Simulation summary

Crystal & System & Method & Remark & Result \\
\hline
gaseous cyclo[CH2CH2CH2CH2CH2CH2CHCH] & 10 Pa in 100 Pa N₂ & unimolecular rate theory on ωB97M(2)//PBE0-D3(BJ) & the same calculation in ωB97M-V missed its lab check on main-group rates; faster routes may be missing & base-10 logarithm of the total one-step unimolecular dissociation rate in s⁻¹ at 100 °C -26.6; base-10 logarithm of the total one-step unimolecular dissociation rate in s⁻¹ at 200 °C -18.3; base-10 logarithm of the total one-step unimolecular dissociation rate in s⁻¹ at 300 °C -12.8; base-10 logarithm of the total one-step unimolecular dissociation rate in s⁻¹ at 400 °C -8.9; thermal decomposition temperature, defined by k = 0.01 s⁻¹ for total one-step unimolecular decomposition 685 °C \\
amorphous In-Zn-O with In:Zn = 1:2 & O atom (of a hydroxyl; neighbours Zn at 2.02 Å (which has 4 O), In at 2.16 Å (5 O), In at 2.34 Å (6 O); H at 1.010 Å; 1.01 Å from the defect) at interstitial H (charge +1; as a hydroxyl; nearest metals Zn at 2.4 Å, Zn at 2.6 Å, Zn at 2.6 Å, In at 2.7 Å and In at 2.8 Å) & r2SCAN ΔSCF & a learned potential made the glass; without the cell's charged background, about 0.2 eV higher per unit of positive charge & O 1s core-level shift (CLS) from the mean O binding energy in the pristine film 1.50 eV \\
the gas-phase reaction MnF2 → MnF + F & - & ωB97M-V//PBE0-D3(BJ) & - & bond dissociation enthalpy at 298 K 541.0 kJ/mol; G(products) − G(reactants) at 298 K and 1 bar 502 kJ/mol; G(products) − G(reactants) at 500 K and 1 bar 475 kJ/mol; G(products) − G(reactants) at 700 K and 1 bar 449 kJ/mol \\
Si-O bond hydrolysis (Al silicate cluster: Si(OH)₃-OAl(OH)₂(H₂O), acid: H₃O⁺, solvent: water) & 3 added explicit waters, c(etchant) = 1 mol/L, along the associative path & ωB97M-V/SMD//B3LYP-D4 & this method missed its lab check; the change with temperature is unreliable; the metal has fewer neighbors than in many solids, so may react far more easily than its film; the metal may hold too few waters; forms with a further bridge, which can be much lower, were left out & maximum Gibbs energy rise from the reactants or any minimum to a later transition state at 80 °C 78.4 kJ/mol; decadic logarithm of the Eyring–Polanyi rate per bond in s⁻¹ at 80 °C with etchant at 1 mol dm⁻³ 1.3; maximum Gibbs energy rise from the reactants or any minimum to a later transition state at 160 °C 95.0 kJ/mol; decadic logarithm of the Eyring–Polanyi rate per bond in s⁻¹ at 160 °C with etchant at 1 mol dm⁻³ 1.5 \\